{"compound": "Al8P3As4Sb", "space_group": "Pm, no. 6", "method": "r²SCAN", "harmonic mean of the directional hole effective masses [m₀]": 0.319, "highest Γ-point phonon frequency of the simulation cell [1/cm]": 446.5}
{"compound": "Sr2SI2", "space_group": "P-3m1, no. 164", "method": "optB88-vdW", "harmonic mean of the directional hole effective masses [m₀]": 0.680, "polycrystalline shear modulus in the Voigt-Reuss-Hill approximation [GPa]": 11.02, "E_Hill [GPa]": 28.15, "elastic constant C11 [GPa]": 46.71, "elastic constant C12 [GPa]": 13.94}
{"compound": "BaCaPBr", "space_group": "R3m, no. 160", "method": "GLLB-SC", "remark": "doubtful", "harmonic mean of the directional hole effective masses [m₀]": 1.109}
{"compound": "CaLa2ZrO6", "space_group": "R-3, no. 148", "method": "PBEsol", "harmonic mean of the directional hole effective masses [m₀]": 1.941, "polycrystalline shear modulus in the Voigt-Reuss-Hill approximation [GPa]": 56.07, "E_Hill [GPa]": 141.7, "elastic constant C11 [GPa]": 222.5, "elastic constant C12 [GPa]": 99.37}
{"compound": "CsKNa2Te2", "space_group": "P4mm, no. 99", "method": "PBEsol+SOC", "harmonic mean of the directional hole effective masses [m₀]": 0.836}
{"compound": "Ga5Al3Sb8", "space_group": "P3m1, no. 156", "method": "LDA", "remark": "doubtful: the gap is so narrow that the bands may be inverted", "harmonic mean of the directional hole effective masses [m₀]": 0.085}
{"compound": "GeSiS2Se2", "space_group": "C2, no. 5", "method": "LDA", "remark": "doubtful", "harmonic mean of the directional hole effective masses [m₀]": 0.990}
{"compound": "Sr2Cu2CdO2Se2", "space_group": "I4/mmm", "method": "r2SCAN+rVV10", "harmonic mean of the directional hole effective masses [m₀]": 0.599}
{"compound": "B5P2AsSb2", "space_group": "R3m, no. 160", "method": "PBEsol", "remark": "doubtful: the gap is so narrow that the bands may be inverted", "harmonic mean of the directional hole effective masses [m₀]": 0.254}
{"compound": "Li2TlBiBr6", "space_group": "R-3", "method": "PBEsol", "harmonic mean of the directional hole effective masses [m₀]": 0.663, "polycrystalline shear modulus in the Voigt-Reuss-Hill approximation [GPa]": 7.64, "E_Hill [GPa]": 19.53, "elastic constant C11 [GPa]": 29.62, "elastic constant C12 [GPa]": 10.06}
{"compound": "Au2HgSiSSe3", "space_group": "Cm", "method": "PBEsol", "remark": "doubtful: it relaxed to a cell whose proportions differ from the given one's by over 8%", "harmonic mean of the directional hole effective masses [m₀]": 0.390}
{"compound": "GaAlSe3", "space_group": "Cmc21", "method": "LDA", "harmonic mean of the directional hole effective masses [m₀]": 0.923}
{"compound": "BaGaAlS4", "space_group": "P4/nbm, no. 125", "method": "rev-vdW-DF2", "harmonic mean of the directional hole effective masses [m₀]": 0.729}
{"compound": "Ag2HgGeTe2S2", "space_group": "C2, no. 5", "method": "sX-LDA", "harmonic mean of the directional hole effective masses [m₀]": 0.293}
{"compound": "Lu2WO6", "space_group": "I-42m, no. 121", "method": "PBEsol", "remark": "doubtful", "harmonic mean of the directional hole effective masses [m₀]": 2.021}
{"compound": "Y2LuF3Br6", "space_group": "C2/m, no. 12", "method": "r2SCAN+D3(BJ)", "harmonic mean of the directional hole effective masses [m₀]": 1.794, "highest Γ-point phonon frequency of the simulation cell [1/cm]": 515.0, "energy relative to the composition-weighted average of YFBr2 and LuFBr2 in their Immm forms [meV/atom]": 0.087}